Calculations on orthorhombic Mo2C (P = 7.5 GPa) with DFT (LDA) yield a first-shell C bond distance (max.) of 2.085 Å and a volumetric change of -2.153 %.

With DFT (PBEsol), we obtain for InAlN2 (space group Cm) (under biaxial strain of +0.75% in the (001) plane) (remark: without LO-TO splitting) a highest optical phonon frequency at Γ of 692 1/cm.

Calculations on WNiSrBaO6 (space group F-43m) (uniaxial strain ε = +1.6% along [001]) with DFT (r2SCAN) yield a calculated density of 7.291 g/cm^3, a mean nearest-neighbour distance of 2.118 Å, a min. Sr–1NN distance of 2.813 Å, a first-shell Sr bond distance (max.) of 2.842 Å and an avg. transverse strain εT of -0.468 %.

With vdW-DF-C09, we obtain for 1T-NbTe2 (space group P-3m1) (under biaxial strain of -1.5% in the (0001) plane) an electronic DOS in a window of about ±0.2 eV centered on the Fermi energy of 0.675 states/eV per atom, an avg. Fermi velocity vF of 4.505 10⁵ m/s, an energy difference ΔE with respect to the unstrained lattice of 4.812 meV/atom and a mean in-plane stress (negative in compression) of -1.816 GPa.

With HSE06@PBE, we obtain for PbSrF4 (space group R-3m) (on the lattice of BaSrF4) a computed bandgap energy of 6.0 eV.

With DFT (PBEsol), we obtain for SnHfC2O8 (space group I-4m2) (P = 1.5 GPa) a computed minimum direct band gap of 3.253 eV.

Calculations on Ru2GeSi (space group P21) (+1.5% uniaxial strain along [010], other dimensions held) with DFT (PBE) (remark: without LO-TO splitting) yield a highest optical phonon frequency at Γ of 405 1/cm.

Calculations on HfV2TiSi8 (space group Cm) with DFT (PBEsol) yield a volume of 14 Å3/atom.